Calculated properties

hydrogen-containing Σ = 7 (321)[-111] symmetrical tilt boundary in body-centred cubic W, interstitial, 1.06 solute atoms per nm² by PBEsol + Landauer transport (remark: the same calculation in r2SCAN missed its lab check on pure metals' clean boundaries; may not be converged) → Δγ<sub>GB</sub> (specific resistance change from the clean GB) -0.020 fΩ m², area-specific resistance 1.08 fΩ m², mean reflection coefficient for electrons 49.8 %, Landauer conductance divided by cross-sectional area 0.4594 ×10¹⁵ S/m²
Cl-decorated Σ9 (114)[1-10] symmetric tilt grain boundary in fcc Ir, substituting for Ir, 0.8 solute atoms per nm² by LAK + Landauer transport (remark: the same calculation in r2SCAN missed its lab check on pure metals' clean boundaries; a lower structure may exist; may not be converged) → Δγ<sub>GB</sub> (specific resistance change from the clean GB) 0.025 fΩ m², area-specific resistance 0.595 fΩ m², mean reflection coefficient for electrons 54.5 %, Landauer conductance divided by cross-sectional area 0.9163 ×10¹⁵ S/m²